First-principles data

amorphous Ta-Ti-Nb-Te-O (cation ratio Ta:Ti:Nb:Te = 52:21:7:20) was studied in r2SCAN+rVV10 (remark: a learned potential made the glass), where its density equals 6.38 g/cm^3.

amorphous cobalt-nickel-iron-boron (31 at.% Co, 26 at.% Ni, 23 at.% Fe and 20 at.% B) was studied in DFT (r2SCAN) (remark: a learned potential made the glass), where its density equals 8.04 g/cm^3.

Within a learned potential, amorphous Si₂₄.₅Al₉.₁La₂.₉O₅₆.₅N₇ is found to have a density of 2.844 g/cm^3, a number density n of 73.198 atoms/nm³ and an average cation coordination of 4.288.

amorphous B-Si-Zr-O (cation ratio B:Si:Zr = 46:31:23) was studied in r2SCAN+rVV10 (remark: a learned potential made the glass), where its density equals 2.887 g/cm^3, its E-modulus equals 66.106 GPa, its average cation CN equals 4.024, its average distance between bonded atoms equals 1.697 Å and its formation energy per atom equals -2.916 eV atom⁻¹.

Within r2SCAN+rVV10, amorphous Si₂₈.₅Ca₁₄.₇O₂₇.₃N₂₉.₆ (remark: a learned potential made the glass) is found to have a density of 2.872 g/cm^3, an E-modulus of 115.902 GPa, an average cation CN of 4.692, an average distance between bonded atoms of 2.028 Å and a formation energy per atom of -2.134 eV atom⁻¹.

Within r2SCAN+rVV10, amorphous Al₂₉Hf₇.₄La₆.₉O₃₂.₉N₂₃.₈ (remark: a learned potential made the glass) is found to have a density of 5.13 g/cm^3.

Within r2SCAN+rVV10, amorphous Al75Sr25 oxide (remark: a learned potential made the glass) is found to have a density of 3.39 g/cm^3.

Within DFT (r2SCAN), amorphous Ca45Ni22Zr20B13 (remark: a learned potential made the glass) is found to have a density of 3.233 g/cm^3, an average number of nearest neighbors per atom of 11.483, an average distance between bonded atoms of 3.217 Å and a formation energy per atom of -0.064 eV atom⁻¹.